DFT results

## monoclinic Nb2Cr2BaO11 (space group C2)
r²SCAN+U results
effective mass of electrons: 9.80 m_e

## cubic FeAcO3 (space group Pm-3m)
r²SCAN+U results
effective mass of electrons: 6.20 m_e

## triclinic FeY6Br10 (space group P-1)
r²SCAN+rVV10 results
effective mass of electrons: 2.00 m_e

## tetragonal PaLaSi2O8 (space group I-4m2)
DFT-r2SCAN results
effective mass of electrons: 19.00 m_e